DFT results

orthorhombic AuCaCuLa (Amm2, No. 38) was studied in DFT-HSE06, where its E$_f$ equals -0.5 eV atom⁻¹.
Within GAM, BaMg2O3 (Immm) is found to have an E$_f$ of -2.2 eV atom⁻¹.
Within GAM, half-Heusler PtSnTi is found to have an E$_f$ of -0.4 eV atom⁻¹.
triclinic Ge$_4$OS$_7$ (P1, No. 1) was studied in DFT (LDA), where its E$_f$ equals -0.5 eV atom⁻¹.
Within PET-MAD-S 1.6 (machine-learned potential), Y2Au2Zn (Cmmm) is found to have an E$_f$ of -0.7 eV atom⁻¹.
Within DFT-r2SCAN, monoclinic Co$_{10}$NbV (C2/m, No. 12) (remark: doubtful) is found to have an E$_f$ of 0.0 eV atom⁻¹.
Within DFT-HSE06, cubic Cu$_3$S$_4$Zr (P-43m, No. 215) is found to have an E$_f$ of -0.7 eV atom⁻¹.
Within DFT-HSE06, Sc2ZrMg (Pmm2) (remark: doubtful: it includes the strain energy of another functional's geometry) is found to have an E$_f$ of 0.1 eV atom⁻¹.
Within DFT-r2SCAN, tetragonal Ca$_2$CuNSr (P4/mmm, No. 123) is found to have an E$_f$ of -0.4 eV atom⁻¹.
cubic CoRu$_7$ (Fm-3m, No. 225) was studied in PET-OMat-S (machine-learned potential), where its E$_f$ equals 0.2 eV atom⁻¹.
monoclinic BaIn$_4$O$_8$Sr (Pm, No. 6) was studied in DFT-r2SCAN, where its E$_f$ equals -2.2 eV atom⁻¹.
rhombohedral In$_2$N$_5$Sc$_2$Y (R3m, No. 160) was studied in DFT-PBEsol, where its E$_f$ equals -1.1 eV atom⁻¹.